Computed values

Task: estimate the r2SCAN with half a core hole result for an O atom (neighbours Ga at 2.05 Å (which has 6 O), In at 2.11 Å (6 O), In at 2.15 Å (3 O), In at 2.25 Å (5 O); 2.14 Å from the defect) at an O vacancy (charge 0; the missing O was bonded to 3 In and 1 Ga; nearest metals In at 1.7 Å, In at 2.2 Å, Ga at 2.2 Å, In at 2.3 Å and Ga at 3.5 Å) in InGaZnO4 with an amorphous structure (1 eV broadening, energy scale calibrated to ZnO's measured peak) (remark: such values missed their lab check; a learned potential made the glass; it may ionize in a larger cell).
Answer: onset of the O K-edge absorption (where the cross-section reaches 0.25 Mb) 531.15 eV, centroid of the O K-edge absorption (over 528 to 548 eV) 538.53 eV, peak energy of the O K-edge absorption (1st of 2 peaks) 535.0 eV and peak energy of the O K-edge absorption (2nd of 2 peaks) 541.3 eV